O vacancy with added F near the amorphous La2O3/amorphous SiO2 interface, d_int = 0.5 Å (in a-La2O3, from interface #1); HISS (remark: one site in one model; a metastable level in HSE06; includes a wider rearrangement of the stack; the same calculation in HSE06 missed its lab check); defect level (+1/0) above EV of a-La2O3 5.11 eV; defect level (0/-1) above EV of a-La2O3 2.84 eV
H interstitial near the amorphous La2O3/amorphous HfO2 interface, 2.6 Å from interface 1 in a-HfO2, bonded to 1 O for q = +1 and to 1 Hf + 2 La for q = -1; r2SCAN meta-GGA (remark: one site in one model; a metastable level in HSE06; the H stays a proton, with its electrons on the stack's own atoms; not converged with the cell's size; a charge may be bound only by the small cell; the same calculation in HSE06 missed its lab check); defect level (+1/0) above EV of a-La2O3 3.53 eV